compound, space group, functional, remark, ΔEf [eV/atom]
Sr3Hf2Se7, I4/mmm, PET-OMat-S (machine-learned potential), -, -1.55
TaMoC2 (tantalum molybdenum carbide), P-6m2, PBEsol, -, -0.25
Ru3PtAl4, R-3m, TM, -, -0.82
Co-Ni-Pt compound Co3Ni3Pt2, Pmmm, PBEsol, -, -0.05
BaYAgSe3, Cmcm, r²SCAN, -, -1.82
BaPb2Hf3O9 (barium lead hafnium oxide), Cmmm, MACE-MPA-0 (machine-learned potential), -, -2.98
PbSi4C4Sn, Cm, rMS-RPBEl, doubtful: it includes the strain energy of another functional's geometry, 0.48
ordered Sr0.2Ba0.8Se0.8S0.2, Immm, PET-OMat-S (machine-learned potential), -, -2.05